Hf3Mo3AsP2 (P-62m) by DFT-r2SCAN -> resistivity times mean free path along worst axis 43.7 ×10⁻¹⁶ Ω m²